Computed values

1. clean surface of Al2O3 in the amorphous phase, C atom (bonded to 3 H and Si; one of 3 alike) of intact adsorbed SiMe3(NMe2), coverage 0.90 per nm²: HSE06 ΔSCF on r²SCAN+rVV10 geometries (remark: its lab check passed, but had no case like this; one small patch, and a learned potential made the glass; at best metastable, as a reacted form is lower) C 1s BE (vs. E_vac of the adsorbate-free surface, one-point calibration to experiment) 290.31 eV
2. aminated m-HfO2(001) surface with bridging NH2 and bridging OH coverages of 3.8 and 3.8 nm⁻², respectively, C atom (in C4F5; bonded to 2 C, and to O of the surface) of reacted hexafluorobutadiene (split into C4F5 (on O) and F (on Hf)), coverage 0.95 per nm²: r²SCAN ΔSCF on r²SCAN+rVV10 geometries (remark: its lab check passed, but had no case like this; the surface is metastable, as it has a lower form; other products may be lower) C 1s BE (vs. E_vac of the adsorbate-free surface, one-point calibration to experiment) 291.09 eV